{"compound": "FeCo2Pt3", "space_group": "C2/m", "system": "(010) surface, 7.6 Å film", "method": "WC", "work function [eV]": 4.80}
{"compound": "FeSi-type OsSi", "space_group": "P213", "system": "(001) surface, 9.6 Å film", "method": "r2SCAN", "work function [eV]": 4.93}
{"compound": "epsilon-OTi", "system": "(10-11) face, 9.5 Å thick film", "method": "r2SCAN", "work function [eV]": 3.46, "observed": "OTi (phase not stated): work function 4.7 eV (photoemission spectroscopy)"}
{"compound": "Ni2Cu3", "space_group": "C2/m", "system": "(001) surface, 8.0 Å film", "method": "PBE", "work function [eV]": 4.47}
{"compound": "ordered NiGe0.5Si0.5", "space_group": "P21/m", "system": "(0 0 1) face, 17.0 Å thick film", "method": "PBEsol", "work function [eV]": 4.51}
{"compound": "Al3Co", "space_group": "R-3m", "system": "(11-20) face, 7.0 Å thick film", "method": "LDA", "work function [eV]": 4.09}
{"compound": "hcp Ni", "system": "(0001) face, 16.1 Å thick film", "method": "vdW-DF-C09", "work function [eV]": 5.05, "observed": "Ni (phase not stated): work function 5.15 eV (clean surface in vacuum)"}
{"compound": "ordered Zr0.5Ti0.5N", "space_group": "R-3m", "system": "(11-20) face, 6.3 Å thick film", "method": "PBE", "work function [eV]": 2.95}
{"compound": "IrNiSi2", "space_group": "Pmn21", "system": "(1 0 0) face, 3.5 Å thick film", "method": "PBE", "work function [eV]": 4.55}
{"compound": "Cu3Au-type Pt3Zn", "system": "(1 1 1) face, 11.2 Å thick film", "method": "r2SCAN+rVV10", "work function [eV]": 5.27}
{"compound": "ordered Ta0.5Nb0.5N", "space_group": "Imm2", "system": "(1 0 0) face, 8.8 Å thick film", "method": "PBEsol", "work function [eV]": 4.33}
{"compound": "TaNbCN", "space_group": "Cm", "system": "(010) surface, 4.5 Å film", "method": "r2SCAN", "work function [eV]": 4.14}
{"compound": "monoclinic CoGe", "system": "(1 0 0) face, 11.3 Å thick film", "method": "PBEsol", "work function [eV]": 4.56}
{"compound": "WMoNi4", "space_group": "C2/m", "system": "(100) surface, 3.8 Å film", "method": "PBEsol", "work function [eV]": 5.19}
{"compound": "ScNbPTe2", "space_group": "R3m", "system": "sheet, 3 layers", "method": "LDA", "remark": "doubtful", "work function [eV]": 4.86}
{"compound": "MnP", "system": "(100) film, roughly 10 Å in thickness, outermost P sites occupied by B", "method": "r2SCAN", "remark": "doubtful", "work function [eV]": 4.79}